V_O defect in the vicinity of the interface between Al2O3 and the In-terminated (001) surface of InP, 0.1 Å into the amorphous Al2O3 from interface 1, the upper cation-terminated (001) face of InP against Al2O3, at a site bonded to 1 Al + 2 In by HISS (remark: one site in one model; one charge is only metastable; includes a wider rearrangement of the stack; a charge may be bound only by the small cell; the same calculation in HSE06 missed its lab check) => thermodynamic charge-state transition energy (0/-1) from the valence band top of InP 2.03 eV, thermodynamic charge-state transition energy (-1/-2) from the valence band top of InP 2.50 eV